r²SCAN molecular dynamics run on Si(100)-(2×1), with one H on each dimer atom, then modified (H replaced by Cl: 6.8 per nm²), recoil ejection of SiCl from the surface, kick along the outward normal to the group SiCl as a whole, which has 3 Si-Si bonds to the surface and whose Si lies 1.94 Å below the highest atom, 1.18 nm² cell at 0 K, one trajectory after a recoil of 9.526 eV finished: net potential-energy increase ΔE_p after 120.21 fs = 7.16 eV, net potential-energy increase ΔE_p after 153.44 fs = 7.28 eV